compound & space group & functional & remark & E$_{f}$ [eV per atom] & measured \\
\hline
PbGeSe$_{3}$ & No. 10 & rev-vdW-DF2 & - & -0.22 & - \\
Sc$_{2}$PdAg & No. 225 & DFT-r2SCAN & - & -0.60 & - \\
MgSc$_{4}$Ag$_{5}$ & No. 123 & DFT (LDA) & doubtful: it includes the strain energy of another functional's geometry & -0.28 & - \\
Cs$_{2}$ZnF$_{5}$ & No. 123 & WC & doubtful: it includes the strain energy of another functional's geometry & -2.30 & - \\
Ir$_{4}$BiSb$_{3}$Se$_{4}$ & No. 146 & DFT-HSE06 & - & -0.61 & - \\
Ta$_{6}$Ir$_{5}$Ru$_{3}$Al$_{2}$ & No. 107 & DFT-PBEsol & - & -0.57 & - \\
Ca$_{4}$PdAg & No. 124 & r2SCAN+rVV10 & doubtful: it includes the strain energy of another functional's geometry & -0.34 & - \\
Bi$_{2}$Sb$_{2}$SeTe$_{5}$ & No. 44 & DFT-HSE06 & doubtful: it includes the strain energy of another functional's geometry & 0.01 & - \\
Pb3SnTeSSe2 & #12 & DFT-r2SCAN & - & -0.54 & - \\
Hf$_{4}$NbW$_{3}$C$_{6}$ & No. 1 & PET-OMAD-S (machine-learned potential) & - & -0.66 & - \\
Ba$_{4}$Zn$_{3}$F$_{14}$ & No. 189 & SevenNet-0+D3(BJ) (machine-learned potential) & - & -3.23 & - \\
Cu$_{4}$C$_{4}$N$_{4}$Se$_{3}$S & No. 8 & DFT-PBEsol & - & 0.27 & - \\
Pt2Ni3GeSi3 & Amm2 & optB88-vdW & doubtful: it includes the strain energy of another functional's geometry & -0.29 & - \\
VWAl & No. 156 & DFT-r2SCAN & - & -0.19 & - \\
Os$_{2}$AlInO$_{8}$ & No. 2 & DFT-r2SCAN & - & -1.66 & - \\
Sn$_{2}$HgS$_{3}$ & No. 139 & PET-OMat-S (machine-learned potential) & - & -0.27 & - \\
Ta$_{2}$Se & No. 129 & HSE06+D3(BJ) & doubtful: it includes the strain energy of another functional's geometry & -0.56 & - \\
Ga$_{3}$Al$_{2}$P$_{4}$Sb & No. 160 & r2SCAN+SOC & doubtful: it includes the strain energy of another functional's geometry & -0.50 & - \\
LaScAs2Te2 & Pmn21 & WC & doubtful: it includes the strain energy of another functional's geometry & -1.19 & - \\
SnGe2 & I-4m2 & DFT-HSE06 & doubtful: it includes the strain energy of another functional's geometry & 0.05 & - \\
Ir$_{4}$Zn$_{5}$ & No. 139 & DFT-r2SCAN & - & -0.16 & - \\
Sc6As3Sb2Bi & C2/m & DFT-HSE06 & doubtful: it includes the strain energy of another functional's geometry & -1.31 & - \\
AgSn$_{5}$ & No. 65 & MS-B86bl & doubtful: it includes the strain energy of another functional's geometry & 0.05 & - \\
Ti$_{4}$Mo$_{2}$CoNi & No. 139 & SevenNet-l3i5 (machine-learned potential) & - & -0.37 & - \\
SrCaMg8Ge6 & I4/mmm & MACE-MPA-0 (machine-learned potential) & - & -0.37 & - \\
CaMgCu & No. 129 & DFT-HSE06 & doubtful: it includes the strain energy of another functional's geometry & -0.09 & - \\
Cu$_{4}$CoSi$_{2}$S$_{7}$ & No. 5 & DFT (LDA) & not the ground state; doubtful: it includes the strain energy of another functional's geometry & -0.52 & - \\
CaTi$_{2}$In$_{4}$ & No. 139 & PET-OMat-S (machine-learned potential) & - & -0.24 & - \\
PbO2 & C2/m & r2SCAN+rVV10 & - & -0.98 & PbO2 (plattnerite, P42/mnm): formation enthalpy -0.9584 eV/atom (298.15 K) \\
Hf$_{6}$CN$_{2}$ & No. 162 & r2SCAN+SOC & - & -1.17 & - \\
Lu$_{4}$C$_{3}$ & No. 220 & PET-OMat-S (machine-learned potential) & - & -0.40 & - \\
Pb$_{2}$SSe & No. 31 & WC & doubtful: it includes the strain energy of another functional's geometry & -0.54 & - \\